shortite Na2Ca2C3O9; DFT (r2SCAN); high-frequency dielectric constant 2.46; ionic dielectric constant ε_ion 4.49; refraction index 1.57; Δn 0.038; normal-incidence reflectivity from ε∞ 0.049; optical polarizability 15.1 Å³ per formula unit; vs lab value: refractive index 1.555 (shortite, at 589 nm, single listed index)
In2ScBiO6 in R3; hybrid DFT (HSE06); high-frequency dielectric constant 4.74; refraction index 2.18; Δn 0.064; normal-incidence reflectivity from ε∞ 0.137; optical polarizability 17.6 Å³ per formula unit
Cr2Mg3O8 in C2221; hybrid DFT (HSE06); high-frequency dielectric constant 3.82; refraction index 1.95; Δn 0.055; normal-incidence reflectivity from ε∞ 0.104; optical polarizability 16.3 Å³ per formula unit
Cs2Cu3ZrF12 in R-3m; hybrid DFT (HSE06); high-frequency dielectric constant 2.20; refraction index 1.48; Δn 0.046; normal-incidence reflectivity from ε∞ 0.038; optical polarizability 20.6 Å³ per formula unit
BiSiTe3 in P-31m; r2SCAN and r2SCAN+rVV10; high-frequency dielectric constant 13.3; ionic dielectric constant ε_ion 12.6; refraction index 3.64; Δn 0.864; normal-incidence reflectivity from ε∞ 0.324; optical polarizability 32.3 Å³ per formula unit
Ba2TeSe2 in I4/mmm; r2SCAN and r2SCAN+rVV10; high-frequency dielectric constant 6.67; ionic dielectric constant ε_ion 10.4; refraction index 2.58; Δn 0.754; normal-incidence reflectivity from ε∞ 0.195; optical polarizability 26.6 Å³ per formula unit
GeTaF7 in P21; r2SCAN and r2SCAN+rVV10; high-frequency dielectric constant 2.78; ionic dielectric constant ε_ion 10.6; refraction index 1.67; Δn 0.050; normal-incidence reflectivity from ε∞ 0.062; optical polarizability 10.4 Å³ per formula unit
CoZn3YBaO7 in Cmc21; r2SCAN+U and HSE06 (remark: has imaginary modes); high-frequency dielectric constant 3.88; refraction index 1.97; Δn 0.024; normal-incidence reflectivity from ε∞ 0.107; optical polarizability 20.9 Å³ per formula unit; highest polar LO phonon frequency 678 cm⁻¹
MgLa2Te4 in I-42d; r2SCAN and r2SCAN+rVV10 (remark: has imaginary modes); high-frequency dielectric constant 10.1; refraction index 3.18; Δn 0.011; normal-incidence reflectivity from ε∞ 0.272; optical polarizability 39.5 Å³ per formula unit; highest polar LO phonon frequency 214 cm⁻¹
Ti2KF7 in P2/m; r2SCAN+U and HSE06; high-frequency dielectric constant 2.35; ionic dielectric constant ε_ion 6.83; refraction index 1.53; Δn 0.032; normal-incidence reflectivity from ε∞ 0.044; optical polarizability 9.84 Å³ per formula unit
spinel CoFe2O4 in Fd-3m; r2SCAN+U and HSE06; high-frequency dielectric constant 5.11; ionic dielectric constant ε_ion 10.6; refraction index 2.26; Δn 0.000; normal-incidence reflectivity from ε∞ 0.149; optical polarizability 10.4 Å³ per formula unit; vs lab value: refractive index 2.48 (at 589 nm)
ZnNa2GeO4 in Pc; DFT (r2SCAN); high-frequency dielectric constant 2.88; ionic dielectric constant ε_ion 3.22; refraction index 1.70; Δn 0.026; normal-incidence reflectivity from ε∞ 0.067; optical polarizability 9.73 Å³ per formula unit